DFT results

Crystal, Symmetry, Theory, Bulk modulus K [GPa]
MoPtAu, Cmmm, PBEsol, 241
pyrite iridium disulphide, -, PET-MAD-S 1.6 (machine-learned potential), 145